Relaxed structures from a DFT study of a free-standing (110) film of 8 cation layers cut from polar orthorhombic (Pca21) Hf0.5Zr0.5O2; polar axis c, Hf and Zr in alternate planes, with 5 H2O taken up on each face per 37 Å² cell

They can include metastable forms, forms that only their symmetry keeps from distorting, and reference structures, such as a clean host or a free molecule. Many lattices were held, and may come from another functional. Learned potentials proposed many of the starting structures, and made any amorphous part.

A film (20 H, 8 Hf, 42 O and 8 Zr atoms), relaxed in r2SCAN+rVV10:
78
Lattice="5.0607 0 0 0 7.2744 0 0 0 35.4" pbc="T T F"
H 2.447 0.699 7.017
O 2.759 0.687 7.926
H 3.333 6.332 8.393
H 1.946 0.534 8.495
O 3.844 5.542 8.667
H 2.243 2.795 8.891
H 3.207 4.835 8.888
H 0.152 6.962 9.148
H 0.206 1.904 9.536
O 0.81 0.256 9.572
O 0.055 2.879 9.634
H 4.1 3.024 9.636
O 2.622 3.197 9.681
H 4.47 5.405 10.24
H 3.19 1.386 10.42
O 3.166 0.719 11.123
O 5.008 5.303 11.067
Zr 1.313 3.565 11.351
O 2.405 5.364 11.489
Hf 1.279 7.049 11.548
O 0.66 1.717 12.028
O 3.124 3.198 12.416
Hf 3.78 5.19 12.978
Zr 3.858 1.465 13.103
O 0.026 6.827 13.235
O 0.51 4.081 13.303
O 2.572 7.081 13.354
O 0.025 1.754 14.783
O 3.042 4.667 14.775
O 2.554 1.929 14.914
Zr 1.288 0.046 15.024
Hf 1.26 3.572 15.135
O 0.562 5.515 15.651
O 3.107 7.037 16.108
Hf 3.801 1.713 16.614
Zr 3.796 5.232 16.741
O 0.001 3.376 16.851
O 0.554 0.628 16.972
O 2.532 3.528 16.985
O 3.085 1.172 18.428
O 0.001 5.547 18.416
O 2.532 5.697 18.548
Zr 1.265 3.843 18.659
Hf 1.272 0.087 18.785
O 0.577 2.037 19.29
O 3.094 3.559 19.747
Hf 3.79 5.502 20.264
Zr 3.819 1.754 20.376
O 0.025 7.145 20.485
O 2.557 0.045 20.617
O 0.512 4.405 20.624
O 0.042 1.991 22.047
O 3.041 4.991 22.096
O 2.557 2.245 22.164
Zr 1.329 0.331 22.296
Hf 1.25 3.881 22.422
O 0.593 5.873 22.982
O 3.191 0.079 23.37
Hf 3.81 2.022 23.852
O 4.936 3.707 23.911
Zr 3.843 5.504 24.048
O 0.636 1.077 24.276
O 2.478 3.768 24.333
H 0.658 0.409 24.978
H 1.941 3.666 25.161
O 0.092 5.877 25.717
O 3.344 1.539 25.828
H 1.571 6.047 25.764
O 2.586 6.191 25.766
H 2.739 7.166 25.864
H 2.685 2.104 26.253
H 0.677 4.24 26.509
H 4.773 6.276 26.507
O 1.315 3.534 26.73
H 4.483 1.264 26.905
H 0.806 2.743 27.005
O 0.237 1.114 27.474
H 4.988 1.101 28.383

A film (20 H, 8 Hf, 42 O and 8 Zr atoms), relaxed in r2SCAN+rVV10:
78
Lattice="5.0607 0 0 0 7.2744 0 0 0 35.3" pbc="T T F"
H 2.758 1.207 6.983
O 2.031 1.602 7.472
H 1.695 0.905 8.081
O 3.517 5.795 8.744
H 2.309 2.761 8.787
H 3.148 4.892 8.771
H 2.77 6.351 9.025
H 0.243 6.869 9.025
O 0.963 0.101 9.432
H 0.198 2.022 9.362
O 0.009 2.96 9.555
H 4.026 3.061 9.605
O 2.608 3.168 9.629
H 4.378 5.435 10.218
H 3.131 1.429 10.383
O 3.157 0.716 11.043
O 4.969 5.311 11.002
Zr 1.292 3.572 11.269
O 2.373 5.362 11.439
Hf 1.256 7.056 11.47
O 0.628 1.714 11.92
O 3.093 3.193 12.353
Hf 3.758 5.187 12.918
Zr 3.837 1.464 13.033
O 0.479 4.067 13.233
O 0.002 6.828 13.166
O 2.547 7.089 13.282
O 0.005 1.749 14.71
O 3.012 4.669 14.71
O 2.533 1.927 14.848
Zr 1.265 0.041 14.954
Hf 1.235 3.568 15.065
O 0.533 5.511 15.579
O 3.083 7.033 16.04
Hf 3.777 1.708 16.546
Zr 3.771 5.228 16.676
O 5.038 3.372 16.781
O 0.53 0.623 16.903
O 2.508 3.524 16.918
O 5.039 5.542 18.347
O 3.06 1.169 18.359
O 2.509 5.694 18.481
Zr 1.242 3.838 18.59
Hf 1.247 0.083 18.716
O 0.553 2.033 19.222
O 3.07 3.555 19.679
Hf 3.766 5.497 20.198
Zr 3.794 1.749 20.308
O 0.001 7.141 20.416
O 2.533 0.041 20.549
O 0.489 4.402 20.557
O 0.017 1.987 21.978
O 3.016 4.987 22.029
O 2.532 2.24 22.096
Zr 1.304 0.327 22.227
Hf 1.226 3.878 22.353
O 0.568 5.87 22.914
O 3.165 0.075 23.305
Hf 3.786 2.018 23.783
O 4.911 3.704 23.842
Zr 3.82 5.501 23.984
O 0.611 1.073 24.207
O 2.453 3.765 24.265
H 0.636 0.408 24.91
H 1.916 3.662 25.092
O 0.069 5.871 25.651
H 1.549 6.044 25.7
O 2.563 6.189 25.704
O 3.321 1.538 25.76
H 2.714 7.164 25.799
H 2.662 2.105 26.185
H 0.653 4.234 26.444
H 4.75 6.272 26.441
O 1.29 3.528 26.667
H 4.458 1.258 26.84
H 0.78 2.737 26.941
O 0.211 1.103 27.408
H 4.962 1.088 28.317
